RbBaP (space group Pnma, no. 62) was studied in r2SCAN+rVV10, where its density equals 3.91 g/cm³, its energy above competing phases equals -44 meV/atom and its cohesive energy equals 3.10 eV/atom. Within r2SCAN, Li2AgGe2 (space group I41/amd, no. 141) is found to have a density of 5.22 g/cm³, an energy above competing phases of 18 meV/atom, a cohesive energy of 3.00 eV/atom and a states at Fermi level of 0.17 per eV per atom.